LAK ΔSCF on r2SCAN geometries run on amorphous oxide with a metal composition of In:Ga:Zn = 5:1:6, Zn atom (with a share of the trapped electrons; neighbours O at 2.00, 2.24 and 2.26 Å; H at 1.67 Å; nearest metal Zn at 2.46 Å; 1.67 Å from the defect) at an O vacancy with one H 2.7 Å away (charge -1; as H on metal; the missing O was bonded to 1 In and 3 Zn; the metals nearest to the vacant site are Zn at 1.6 Å, Zn at 1.8 Å, In at 2.0 Å, Zn at 2.2 Å and Zn at 3.1 Å) (remark: not checked against measurements; a learned potential made the glass; it may ionize in a larger cell; metals trap two of the electrons, and in HSE06 such forms are almost never as stable as charge +1; without the cell's charged background, about 0.2 eV higher per unit of positive charge) finished: Zn 2p core-level binding energy shift relative to the Zn average in the defect-free film = -0.42 eV